* CdAlSbTe in Pmn21: HSEsol theoretical energy band gap 1.8 eV
* takedaite (Ca₃(BO₃)₂): r2SCAN0 optical dielectric constant 2.81, lowest optical phonon frequency ω_opt(Γ) 80 cm-1, maximum phonon frequency ω_max at Γ (with NAC) 1417 cm-1
* Pb2CdTeO6 in C2/c: r2SCAN shear modulus 38 GPa, elastic modulus 102 GPa
* KBaAg₂Te₄ in I4mm, (107)-oriented surface: r2SCAN+rVV10 surface formation energy 0.5 J m⁻²